compound & symmetry & system & functional & remark & result \\
\hline
short-circuited metal-ferroelectric-metal capacitor with (001)-oriented Pca21 Hf₀.₅Zr₀.₅O₂ and CoAl(110) electrodes & - & 8 cation planes thick, ordered alloy, CsCl-type CoAl strained to fit the film, abrupt single-domain model, polarization counted from cubic fluorite, polarized from bottom to top, with one O moved from the film's outermost layer into the electrode at the top interface, one per 79 Å², neutral cell, planes counted from the interface that the polarization points away from & r²SCAN+rVV10 & not checked against measurements; the electrode is strained by up to 6.9% & defect-induced band shift relative to the Fermi level in cation plane 1 -0.07 eV; defect-induced band shift relative to the Fermi level in cation plane 2 -0.14 eV; defect-induced band shift relative to the Fermi level in cation plane 3 -0.21 eV; defect-induced band shift relative to the Fermi level in cation plane 4 -0.28 eV; defect-induced band shift relative to the Fermi level in cation plane 5 -0.35 eV; defect-induced band shift relative to the Fermi level in cation plane 6 -0.42 eV \\
Sc3SnB & Pm-3m & r2SCAN structure & r²SCAN + Boltzmann transport with a constant relaxation time & this method missed its lab check on Hall coefficients for a constant mean free path; the mean Hall coefficient's sign depends on the scattering that is assumed & ordinary weak-field Hall coefficient at 295 K (negative if electron-like) -21.0 ×10⁻¹⁰ m³/C \\
gas-phase ion-pair dissociation e⁻ + ICl₃ → ICl₂⁺ + Cl⁻ + e⁻ & - & - & B2GP-PLYP-D3(BJ)//ωB97X-D3(BJ) & not checked against measurements & thermochemical threshold energy at 0 K 7.00 eV \\
a free-standing (110) film of 4 cation layers cut from rutile (P42/mnm) TiO2 & - & 2×1 cell, with 1 × (O replaced by 2 F) on each face per 38 Å² cell & LDA on r²SCAN+rVV10 geometries & not checked against measurements & surface energy (mean of both faces, relative to the crystal and free HF and H2O at 0 K) 0.10 J/m²; energy change from the bare film (per O replaced by 2 F, taking up HF and giving off H2O, negative if favorable) -1.593 eV; magnitude of the difference between its faces' vacuum levels 0.00 eV \\
amorphous InGaZnO4 of low density (5.24 g/cm³) & - & O atom (neighbours Ga at 1.85 Å (which has 4 O), In at 2.16 Å (6 O), In at 2.24 Å (6 O), Zn at 2.30 Å (4 O); 2.74 Å from the defect) at interstitial H (charge 0; as H on metal; nearest metals Zn at 1.8 Å, In at 2.7 Å, In at 3.0 Å, Zn at 3.4 Å and Zn at 3.5 Å) & HSE06 on r²SCAN geometries & a learned potential made the glass; this form is never the stable one in HSE06 & net s spin on the atom (in its PAW sphere) 0.003 electrons; net p spin on the atom (in its PAW sphere) 0.054 electrons \\
isolated slab with 8 metal-atom layers built from bulk non-polar Pbcn HfO₂ in the (101) orientation & - & indices based on a 4.9 × 5.7 × 5.2 Å unit cell, bare surfaces & r²SCAN+rVV10 & not checked against measurements & mean bond length in cation layer 1 (counted from the surface, mean of both faces) 2.080 Å; mean bond length in cation layer 2 (counted from the surface, mean of both faces) 2.097 Å; mean bond length in cation layer 3 (counted from the surface, mean of both faces) 2.072 Å; mean bond length in cation layer 4 (counted from the surface, mean of both faces) 2.079 Å \\
thermal ALD of Ru on Ru(0001) from Ru(CH3)Cp(CO)2, then H2 & - & doses: 10 Pa for 2 s then 100 Pa for 10 s, with 5 s purges & a mean-field microkinetic model on r²SCAN+rVV10//rev-vdW-DF2 (worse than guessing on published processes) & this model missed its lab check; the model has no sink for the precursor's carbon, so any that stays limits growth; no growth of Ru, with solid C favoured; that may be false, as this functional puts deposition too far uphill; not yet steady & net Ru growth per cycle (100 °C) 0.0086 atoms/nm² \\
AlOs & Pm3̄m, #221 & C interstitial defect (Cᵢ), in equilibrium with CH₄ and H₂ at 1 bar each, compound phases excluded & PBEsol on rescaled r²SCAN geometries & not checked against measurements & log10 of the solubility in C atoms per host atom (100 °C) -28.3; log10 of the solubility in C atoms per host atom (400 °C) -13.4; log10 of the solubility in C atoms per host atom (800 °C) -6.2 \\